DFT-r2SCAN gives the (110) surface plane of sillenite-type Bi12GeO20 (remark: about 0.4 eV less on a face of like energy) an electron affinity (semilocal DFT) of 2.76 eV and a semilocal ionization energy of 5.71 eV.

DFT-r2SCAN predicts that Zr5Si3C [P6_3/mcm] has an area-averaged γ of the equilibrium crystal shape (ECS) of 1.95 J/m², a percentage of total facet area from the dominant form in the equilibrium morphology of 36 %, a Wulff shape flatness of 1.02, a Wulff shape elongation of 1, a Wadell sphericity of the Wulff polyhedron of 0.96 and an E_f of a 5 nm nanoparticle of -0.665 eV/atom.

DFT-PBEsol gives Ca4ScGaAl2O10 [P2_1/c] a crystallographic density Dx of 3.71 g/cc and a signed distance to the hull of all other phases (positive above) of 36 meV/atom.

DFT-r2SCAN predicts that TlY2BiO7 [C2] has an enthalpy of formation of -2.24 eV/atom.

DFT-r2SCAN gives HfTi2Ga [Cmcm] a crystallographic density Dx of 8.14 g/cc, a signed distance to the hull of all other phases (positive above) of 70 meV/atom, an E_coh of 4.95 eV/atom and an electronic density of states at the Fermi level N(EF) of 0.46 per eV per atom.

DFT-r2SCAN gives a neutral O vacancy in Tl2ZrTeO6 [R3] a net moment change per monovacancy (ΔM_vac) of 0.00 Bohr magnetons.

DFT-r2SCAN gives the (001) surface of MgNi8In3N2 [P2/m] (no spin) an E_surf of 1.05 J/m².

r2SCAN+rVV10 gives Sr2TeF2 [P-3m1] a V/N of 24.1 Å3/atom.

DFT-HSE06 gives SnSO4 [Pnma] a calculated band gap of 5.60 eV.

DFT-HSE06 gives Na2TiO3 [Cmc2_1] a calculated band gap of 5.78 eV.

DFT-r2SCAN predicts that the (001) surface plane of Li2Pd2Be [I4/mmm] has an E_surf of 0.31 J/m².

DFT-r2SCAN predicts that ScHfTi2N4 [R-3m] has a crystallographic density Dx of 7.45 g/cc, a signed distance to the hull of all other phases (positive above) of 50 meV/atom, an E_coh of 6.84 eV/atom and an electronic density of states at the Fermi level N(EF) of 0.36 per eV per atom.

DFT-r2SCAN gives Hf2RuOs [Fm-3m] a modulus of elasticity in shear of 119 GPa and an elastic modulus of 303 GPa.

RPBE predicts that the (011) surface of Ca2ZnGa [Pmc21] has a nitrogen adsorption energy calculated with the RPBE functional of -0.79 eV.

DFT-r2SCAN gives Gd2VO2Se2 [C2/m] a maximum local magnetic moment of 6.82 Bohr magnetons, a magnetization of 0.00 T and a FM stabilisation energy against the most favourable competing order of -33 meV per magnetic atom.

DFT-r2SCAN gives Ba5Ge3 [I4/mcm] a crystallographic density Dx of 4.92 g/cc, a signed distance to the hull of all other phases (positive above) of 23 meV/atom, an E_coh of 3.36 eV/atom and an electronic density of states at the Fermi level N(EF) of 0.32 per eV per atom.